1. Co substituting for Al at the (211) twin boundary in θ-CuAl2, 1.36 solute atoms per nm²: RPBE (remark: not checked against measurements; may include another fault beside the boundary) segregation energy relative to the equivalent site in bulk CuAl2 (negative if bound), most stable site -0.87 eV